- orthorhombic AlGeTe3 in Cmc2_1: r2SCAN+rVV10 states at Fermi level with spin-orbit coupling 0.44 per eV per atom